DFT results

## isolated NH₃ molecule on an unsupported 1H-MoS₂ monolayer containing a vacancy of one Mo together with all six of its S neighbours, translocation transition state
r²SCAN+rVV10 results
remark: the gas bonds to the opening on its way, and may stay there; the molecule can also react with the sheet
magnitude of the largest atomic moment in its PAW sphere: 0.84 Bohr magnetons